DFT results

crystal; symmetry; system; theory; remark; result
wurtzite Al0.75Sc0.25N with Y on 16.7% of the cation sites; -; stress-free, one quasi-random Al28Sc12Y8N48 cell, uniform polarization reversal through the layered hexagonal structure; DFT (r2SCAN); not checked against measurements; "energy barrier for polarization reversal 126.6 meV per formula unit; energy of the switched state relative to the initial state, with the dopant sites unchanged -2.2 meV per formula unit"
magnesium difluoride; P4_2/mnm; cleavage fracture on (110) planes, rutile structure, cleaved between atomic layers 0.69 Å apart, both surfaces F-terminated; HSE06 on r²SCAN geometries; not checked against measurements; Griffith work of fracture after relaxation in a 1×1 in-plane cell (both fracture surfaces together) 1.322 J m⁻²
amorphous 5:1:3 indium-gallium-zinc oxide; -; "Ga atom (bonded to 4 O; 3.30 Å from the defect) at interstitial H (charge -1; as a hydroxyl; nearest metals Zn at 2.4 Å, In at 2.5 Å, In at 2.6 Å, In at 2.9 Å and In at 3.1 Å)"; DFT (r2SCAN); "not checked against measurements; a learned potential made the glass; it may ionize in a larger cell; metals trap two of the electrons, and in HSE06 such forms are almost never as stable as charge +1; includes a lasting rearrangement of the glass; without the cell's charged background, about 0.2 eV higher per unit of positive charge; with the core hole its sign may differ"; "initial-state Ga 1s binding energy relative to the average for gallium in the defect-free film -0.16 eV; initial-state gallium 1s core-electron binding energy minus that of the same atom without the defect 0.27 eV"
magnesium and titanium co-doped GaN, rocksalt phase, at 12.5% and 12.5% of the cation sites, respectively; -; zero external stress, random alloy modelled by one Ga36Mg6Ti6N48 SQS; r²SCAN+rVV10; -; "effective coordination number of Ga 5.9; average bond length of Ga 2.106 angstrom; effective coordination number of Ti 5.7; average bond length of Ti 2.073 angstrom; effective coordination number of Mg 6.0; average bond length of Mg 2.172 angstrom"